DFT results

Compound & Case & Method & Remark & Result \\
\hline
amorphous Ga-Zn oxide (Ga:Zn = 5:1) & O atom (bonded to 3 Ga and 1 Zn; 3.54 Å from the defect) at interstitial H (charge -1; as a hydroxyl; nearest metals Ga at 2.4 Å, Ga at 2.5 Å, Ga at 2.6 Å, Ga at 2.6 Å and Ga at 2.9 Å) & LAK on r2SCAN geometries & such values missed their lab check; a learned potential made the glass; metals trap two of the electrons; includes a lasting rearrangement of the glass; the sign means little, as η is near 1 & quadrupole coupling C_Q of ¹⁷O -2.47 MHz \\
OCFO(a) → CFO(a) + O(a) on the Cu(111) facet & - & RPBE//rev-vdW-DF2 & - & activation barrier from the adsorbed reactant 2.21 eV \\